DFT results

compound & symmetry & case & theory & remark & result \\
\hline
K2NiF4-type Ca2SiO4 & - & Sb_{Ca} defect, 1 in 10 & r2SCAN meta-GGA & - & net spin moment of the cell 1 μB; largest spin moment on one atom 0.172 μB \\
Cs4In2SeCl9 & Cm, #8 & far pair & TASK & - & net spin moment of the cell 2 μB; largest spin moment on one atom 0.586 μB \\
GaAl2N3 & I-4m2, #119 & V_{N}^0 defect (next to 4 Al), 54-atom cell & DFT (PBEsol) & - & net spin moment of the cell 1 μB; largest spin moment on one atom 0.026 μB \\
BaMgS2O8 & R-3, #148 & V_{Mg}^0 defect, 48-atom cell & r²SCAN+D3(BJ) & - & net spin moment of the cell 2 μB; largest spin moment on one atom 0.104 μB \\
Ba2LaRuO6 & R-3, #148 & In_{Ru} defect, 1 in 4 & DFT (PBEsol) & not the ground state & net spin moment of the cell 7 μB; largest spin moment on one atom 1.296 μB \\
Ta2NbVN4 & P-6m2, #187 & Fe_{V} defect, 1 in 4 & r2SCAN meta-GGA & doubtful: the moment doesn't fit the electron count, so bands are partly filled on this k-mesh & net spin moment of the cell 2.875 μB; largest spin moment on one atom 3.200 μB \\
α-UOF4 & - & S_{F} defect (site 3 of 3), 1 in 24 & r2SCAN meta-GGA & - & net spin moment of the cell 1 μB; largest spin moment on one atom 0.714 μB \\
AgNi2AsO6 & R3, #146 & Zn_{Ag} defect, 1 in 4 & SOGGA & - & net spin moment of the cell 7.001 μB; largest spin moment on one atom 1.403 μB \\
CmPt2 & Fd-3m, #227 & V_{Pt}^0 defect, 24-atom cell & DFT (PBEsol) & - & net spin moment of the cell 55.6 μB; largest spin moment on one atom 6.702 μB \\
ZnMn3O7 & R-3, #148 & Cd_{Zn} defect, 1 in 4 & DFT (PBEsol) & not the ground state & net spin moment of the cell 36 μB; largest spin moment on one atom 2.534 μB \\
Ca3SbBr3 & Pm-3m & neutral Sb-on-Br antisite, 28-atom cell & DFT (PBEsol) & doubtful: the moment doesn't fit the electron count, so bands are partly filled on this k-mesh & net spin moment of the cell 1.848 μB; largest spin moment on one atom 0.463 μB \\
Ga4Al2N5P & R3, #146 & C_{N} defect (site 3 of 3), 1 in 10 & r2SCAN meta-GGA & doubtful: the moment doesn't fit the electron count, so bands are partly filled on this k-mesh & net spin moment of the cell 0.747 μB; largest spin moment on one atom 0.171 μB \\
K4GaBr5 & I4, #79 & V_{Br}^0 defect (5-fold site), 30-atom cell & SCAN+rVV10 & - & net spin moment of the cell 0.999 μB; largest spin moment on one atom 0.166 μB \\
ZrOTe & P4/nmm, #129 & I_{Te} defect, 1 in 8 & LMBJ & doubtful & net spin moment of the cell 1 μB \\
cubic Rb2TiF6 & Fm-3m, #225 & Ti_{i}^0 defect, 36-atom cell & r²SCAN+D3(BJ)-ATM & - & net spin moment of the cell 4 μB \\
K2Ca2PAs & P4mm & Si substituting for As, 1 in 4 & DFT (PBEsol) & - & net spin moment of the cell 1 μB; largest spin moment on one atom 0.423 μB \\